Formula  Symmetry  System  Theory  Result
Tb3Ir3Ga8  Immm  -  r²SCAN  G-modulus 62 GPa; modulus of elasticity in tension 157 GPa
MgCu₂SiSeS₃  Pmn2₁  -  r2SCAN+rVV10 with independent particles and HSE06's gap, at long wavelengths  IPA birefringence Δn(0) in the static limit 0.088; zero-frequency IPA refractive index n(0) 2.44
CdIn2GeN4  I-42m  -  Boltzmann equation in r2SCAN  relative coherence contribution to the lattice thermal conductivity at 300 K (BTE, r2SCAN) 0.33 %; ratio of κL in the most conductive direction to that in the least conductive at 300 K (Boltzmann transport, r²SCAN) 1.12; lowest principal lattice thermal conductivity at 300 K from the phonon Boltzmann equation with r2SCAN force constants 33.22 W/mK; mean phonon Γ/ω at 300 K (r2SCAN BTE) 0.54 %; Tr(κL)/3 at 300 K from DFT (r2SCAN) and the Boltzmann transport equation 35.93 W/mK
LaSnO  P4/nmm  temperature: 300, mass of: O, mass: 128.0  Boltzmann equation in r2SCAN, with O's mass set to 128  r²SCAN BTE mode-averaged phonon linewidth normalized by frequency at 300 K with mass substitution on one element 4.05 %; coherence fraction κC/(κP + κC) at 300 K from r2SCAN BTE calculations with one element's mass modified 3.75 %; Γ_4ph/Γ_total of heat-carrying phonons at 300 K (r2SCAN, BTE, mass of one element changed) 14.7 %; mean free path above which phonons carry half of the heat at 300 K (Boltzmann transport equation, r²SCAN, altered mass for one element) 8.6 nm
Sm2MnTiO6  P21/c  -  r2SCAN+U  mean free path at which the normalized cumulative κph reaches 0.5 at 300 K in r²SCAN+U BTE calculations 49.4 nm; r2SCAN+U BTE 4ph share of heat-carrying phonon scattering at T = 300 K 10.0 %; proportion of r2SCAN+U κ_lat remaining with grain-boundary scattering in 50 nm grains at 300 K 58.9 %
Mn₃Si (manganese silicide)  I4/mmm  (100) facet  r²SCAN  surface energy γ 2.1 J m⁻²
A15 IrV₃ (111) surface  Pm3̄n  -  r²SCAN  work function φ 4.0 eV
NaBS2  R-3c  -  G0W0 from r2SCAN, before the exciton  computed G₀W₀ quasiparticle gap (excitonic effects neglected) 4.35 eV
HgGa4Sb4Te  R3m  -  a calculation of effective masses (r2SCAN on HSE06's structure, without spin-orbit coupling)  DOS effective mass of electrons mde 0.02 m_0; DOS effective mass md* for holes 0.77 m_0; direction-averaged hole mass 0.32 m_0; closest approach in energy of the next band to the lowest conduction band in the vicinity of the CBM 0.31 eV; electron effective mass in the lightest direction 0.02 m_0; m*e along the heaviest axis 0.03 m_0
kotoite-type Ni₃B₂O₆  -  -  r²SCAN  G-modulus 82 GPa; modulus of elasticity in tension 212 GPa
SnPN₃  P2₁  -  HSE06  computed band gap 3.6 eV
Sr₃S₅H₄  P3̄m1  -  HSE06  computed band gap 4.1 eV
Sc₁₀Ge₃Sb₃  P6̄2m  -  r²SCAN  average volume per atom 21 Å3/atom
BiIn₂Te₃ (bismuth indium telluride)  P3̄m1  -  r2SCAN+rVV10  spin polarization of the current (negative for minority spin) 0.00 %; √⟨v_F²⟩ 7.04 10⁵ m/s; min. plasma freq. over all directions 4.13 eV; product of bulk resistivity and electron mean free path 21.3 10⁻¹⁶ Ω m²; best-axis ρλ product 20.8 10⁻¹⁶ Ω m²; ρλ along the worst axis 21.6 10⁻¹⁶ Ω m²
TlIn₅Se₇ (thallium indium selenide)  P2₁/m  -  r²SCAN  computed Kane energy parameter of the lowest vertical band-to-band transition 0.00 eV
Ta₄Ga₂C (tantalum gallium carbide)  P3̄m1  -  r²SCAN  heat of formation -0.3 eV atom⁻¹
ScTi2N3  Immm  -  phonons alone in r2SCAN, at 300 K  r2SCAN electron mean free path at 300 K, including any spin-orbit correction 4.9 nm; ρph(300 K) 19.13 μΩ cm
monoclinic MoTe₂  -  -  r2SCAN, from the Fermi surface  mean plasma energy ħω_p 1.36 eV
AgCdAlTe₃ (silver cadmium aluminum telluride)  I4̄2d  temperature: 300  Boltzmann equation in PET-MAD, on a structure that the potential relaxed and DFT didn't  MLIP-BTE ⟨κ_lat⟩ at 300 K 1.97 W/mK; MLIP-BTE average κ_lat at 300 K with no isotope scattering 1.98 W/mK; MLIP-BTE average phonon linewidth normalized by frequency at 300 K 2.24 %; relative coherence contribution to the lattice thermal conductivity at 300 K (BTE, machine-learned potential) 7.12 %; Γ_4ph/Γ_total of heat-carrying modes (300 K, BTE, ML potential) 16.9 %; phonon mean-free-path at a normalised accumulated thermal conductivity of 0.5 at 300 K (Peierls–Boltzmann equation, ML interatomic potential) 79.8 nm
Ba₄Bi₂O (barium bismuth oxide)  I4mm  (001) facet  r2SCAN+rVV10  surface energy γ 0.4 J m⁻²
Sr-Ag-In compound SrAgIn₄  Cmcm  -  r2SCAN with the coupling to phonons  Sommerfeld coefficient γ (r2SCAN, SOC-corrected where applicable) 6.81 mJ/(mol K²)
cubic Laves phase Fe₂Hf  -  -  r²SCAN  G-modulus 97 GPa; modulus of elasticity in tension 241 GPa
ScAuGe  P63mc  (10-12) surface  r²SCAN  surface energy γ 1.3 J m⁻²
Y3Co3Ga8  Immm  -  r²SCAN  K0 98 GPa